A (001) slab of Sr₃FeRhO₇ in I4mm (terminated by O over Sr) was studied in r²SCAN, where its work function Φ equals 2.76 eV.
Within r2SCAN+rVV10 with HSE06 band edges, a carbon atom occupying a phosphorus lattice site (C_P) in BaMg₂P₂ in P3̄m1 is found to have a number of unpaired electrons in the +1 charge state of 2, a number of unpaired electrons in the 0 charge state of 1 and a number of unpaired electrons in the -1 charge state of 0.00.
A neutral thallium-site vacancy (V_Tl) in TlCuPO₄ in C2/c (Tl-rich) was studied in r²SCAN, where its energy of formation with atoms fixed at their unrelaxed positions equals 3.33 eV.
Within HSE06, a gadolinium atom occupying a bismuth lattice site (Gd_Bi) in Bi₂Mg₄O₉ in P3̄c1 (remark: 4f levels left out) is found to have a double acceptor level (-2/-1) above Ev of 1.84 eV and a double acceptor level (-2/-1) below Ec of 1.00 eV.
Interstitial copper (Cuᵢ) in ErCuS₂ in Pnma (in the growth that favours it most) was studied in r2SCAN with HSE06 band edges (remark: further charges may be stable), where its defect formation energy of the +1 charge state for EF at the valence band edge equals -0.64 eV.
Within r²SCAN, the (112) surface of LaIrGe in I41md (ending in Ir over La and, on the other side, ending in Ge over La) is found to have a γ_avg of 1.10 J/m2 and an average of the principal surface stresses (mean of both faces, tension positive) of 0.4 N/m.
The (100) surface of yavapaiite-type BaGe(PO4)2 in C2/m (ending in O over O and P) was studied in r²SCAN, where its vertical relaxation of surface oxygen (negative towards the centre of the slab) equals 0.11 Å.
Within r²SCAN, a (112̄0) slab of B8 AlP (terminated by AlP over AlP) is found to have a γ_surf of 0.78 J/m2.
Hydrogen in an interstitial position (Hᵢ) in Ca₄Al₂Si₂O₁₁ in C2 (in the growth that favours it most) was studied in r2SCAN with HSE06 band edges, where its defect formation energy with EF halfway between the VBM and CBM equals 1.65 eV.
A tin atom occupying a gallium lattice site (Sn_Ga) in LiGaSi₂O₆ clinopyroxene in C2/c was studied in r2SCAN with HSE06 band edges (remark: The perfect crystal gains by a distortion that a defect or a carrier set off in another calculation, so it is probably unstable at 0 K, and these numbers are for the undistorted form), where its zero-phonon line for hole capture in charge state -1 equals 4.86 eV, its reorganization energy for hole capture by the q = -1 defect equals 1.57 eV, its ⟨ħω⟩ (h⁺ capture, initial q = -1) equals 66 meV, its Huang–Rhys factor (lower bound) for hole capture in the -1 charge state equals 23.9, its classical hole capture barrier (q = -1) equals 1.72 eV and its PL peak position for radiative hole capture by the -1 charge state equals 3.29 eV.
Hydrogen in an interstitial position (Hᵢ) in MgCd₇Te₈ in F4̄3m was studied in r2SCAN+rVV10 with HSE06 band edges, where its ZPL energy for electron capture by the 0 charge state equals 1.16 eV, its relaxation energy for electron capture in charge state 0 equals 0.90 eV, its average phonon energy for electron capture in charge state 0 equals 47 meV and its classical ΔEb for nonradiative electron capture at charge 0 equals 0.02 eV.
Cd on Te's site in MgCdTe2 in Pmc21 (site 2a at 0 0.16 0.63, in the growth that favours it most) was studied in r2SCAN+rVV10 with HSE06 band edges, where its defect formation energy with EF halfway between the VBM and CBM equals 2.65 eV.